First-principles data

(2×2)-O/Ru(0001) (0.25 ML, hcp hollow), surface Ru atom (bonded to O and 9 Ru, and to 2 C of the adsorbate; 1.0 Å below the adsorbate-free surface's top heavy atom) beside intact adsorbed benzaldehyde, adsorbed at a surface density of 0.99 × 10¹⁴ per cm²
functional: r2SCAN+rVV10
remark: a bond of the surface opens
bond length d(Ru-O): 2.11 Å
shortest Ru-Ru bond distance: 2.61 Å
upper end of the Ru–Ru bond-length range: 2.84 Å
minimum Ru–C bond distance to the adsorbed species: 2.35 Å
largest Ru(surface)–C(adsorbate) bond distance: 2.43 Å